Simulation summary

DFT (PBEsol) gives AgAl5 (space group P1) an intraband plasma frequency ω$_{p}$ (isotropic average) of 9.412 eV and a ρ$_{0λ}$ averaged over transport directions of 7.037 10⁻¹⁶ Ω m².

r2SCAN meta-GGA predicts that In$_{3}$Li (space group Pm-3m) (on the lattice of In3Ga) has an intraband plasma frequency ω$_{p}$ (isotropic average) of 8.720 eV and a ρ$_{0λ}$ averaged over transport directions of 8.816 10⁻¹⁶ Ω m².

r2SCAN meta-GGA gives TaTiSi (space group I4/mmm) (on the lattice of ZrTiSi) (remark: doubtful) an intraband plasma frequency ω$_{p}$ (isotropic average) of 3.699 eV and a bare c-axis plasma frequency ω$_{p}$,c of 2.648 eV.

DFT (PBEsol) gives AuAgAl$_{2}$ (space group P4/mmm) an intraband plasma frequency ω$_{p}$ (isotropic average) of 8.030 eV, an ω$_{p}$ (basal plane) of 8.961 eV, a bare c-axis plasma frequency ω$_{p}$,c of 5.729 eV, a ρ$_{0λ}$ averaged over transport directions of 9.525 10⁻¹⁶ Ω m², a basal-plane ρλ of 7.829 10⁻¹⁶ Ω m² and a ρ × λ parallel to the c axis of 16.81 10⁻¹⁶ Ω m².